Computed values

Formula; Symmetry; Theory; Formation energy [eV/atom]
Nb6AlBi; P4/mmm, tetragonal; DFT (PBEsol); -0.08